Simulation summary

Calculations on trigonal barium digermanide in P-3m1, #164 with PBEsol with the coupling to phonons yield an electronic specific heat coefficient γ of 1.24 mJ/(mol K²).
Calculations on tetragonal Ca2BCF3 in P4/mbm, #127 with HSE06 yield a calculated energy gap of 0.75 eV.
Calculations on rhombohedral CoSCl6 in R-3, #148 with time-dependent r2SCAN yield a TDDFT principal electron energy-loss peak position of 24.2 eV.
With r2SCAN, we obtain for cubic Th3Cd2C in P4132, #213 a mass density of 10.59 g/cm3, a decomposition energy (negative if stable) of 80 meV atom⁻¹, a cohesion energy of 4.82 eV per atom and a N(EF) of 0.71 per eV per atom.
Calculations on rhombohedral Zn2ScInS4 in R-3m, #166 with r2SCAN+rVV10 yield a mass density of 4.10 g/cm3 and a cohesion energy of 4.01 eV per atom.
Calculations on orthorhombic LuCuS2 in Pnma, #62 with r2SCAN yield an electron effective mass of 0.70 m0.
With r2SCAN, we obtain for rhombohedral PdAgH in R3m, #160 a mass density of 9.78 g/cm3, a decomposition energy (negative if stable) of -6 meV atom⁻¹ and a N(EF) of 0.18 per eV per atom.
Calculations on cubic TiIr3B in Pm-3m, #221 with r2SCAN (remark: the magnetic order is undecided) yield a largest atomic magnetic moment of 0.34 μB, a μ_0M_s of 0.00 T, an absolute DOS spin polarization at EF of 0.0 % and an energy advantage of parallel spin alignment over the best alternative arrangement of -2 meV per magnetic atom.
Calculations on tetragonal Nb4CoZn in P4/mcc, #124 with anisotropic Eliashberg theory in r2SCAN yield an anisotropic Eliashberg Tc (r2SCAN) of 5.7 K.
Calculations on trigonal BaGa2H2 in P-3m1, #164 with r2SCAN+D3 yield an E_f of -0.58 eV per atom.
With HSE06, we obtain for monoclinic Li4BN2(N3) in C2/m, #12 a calculated energy gap of 3.60 eV.
With HSE06, we obtain for TaNbO5 in I4/mmm a calculated smallest direct gap of 3.12 eV.